| Crystal | Space group | Method | Magnetization M [μB/atom] |
|---|---|---|---|
| Sc3Co2Ga4 | C2/m, No. 12 | DFT-r2SCAN | 0.00 |
| AgMn6(P3O10)(P2O7)2 | P2_1/m, No. 11 | r²SCAN+U | 0.13 |
| Cs4PuO5 | I4, No. 79 | r²SCAN+U | 0.00 |
| TlMnIn4S8 | R3m, No. 160 | DFT-r2SCAN | 0.00 |